Calculations on NbVMo2Pt8 [Fmmm] with PBEsol yield an optical reflectance for 589 nm light of 62.46 %, a refractive index at a wavelength of 193 nm of 1.229 and an Im(ñ) at 193 nm of 2.211.
With LDA, we obtain for a sheet of Zr2Sn3S5Se5 [Cm] (2 layers) a work function φ of 6.23 eV.
With PBEsol, we obtain for Mg2LaAg [F-43m] a D(E) averaged from about 0.4 eV below to about 0.4 eV above E_F of 0.585 states/eV per atom.
Calculations on a neutral S vacancy (site 1 of 2) in TeS [P212121] (32-atom cell, S-rich) with r2SCAN+rVV10 (remark: doubtful: it includes the strain energy of another functional's geometry) yield an E_f of 0.41 eV.
Calculations on Ca2AgN [Cmcm] with r2SCAN+D3(BJ) yield a mean atomic volume of 19.7 Å^3/atom.
With PBEsol, we obtain for the point defect N_C in hexagonal Zr3C2S [P6_3/mmc] (1 in every 16 substituted) a D(E) averaged from about 0.4 eV below to about 0.4 eV above E_F of 0.247 states/eV per atom.
With PBEsol, we obtain for the point defect N_i^0 in monoclinic Ca3Ag2Al9 [C2/m] (supercell of 28 atoms) a D(E) averaged from about 0.4 eV below to about 0.4 eV above E_F of 0.269 states/eV per atom.
With r2SCAN+D3(BJ)-ATM, we obtain for the point defect V_Te^0 in orthorhombic La2NTe [Cccm] (supercell of 32 atoms) a D(E) averaged from about 0.4 eV below to about 0.4 eV above E_F of 0.564 states/eV per atom.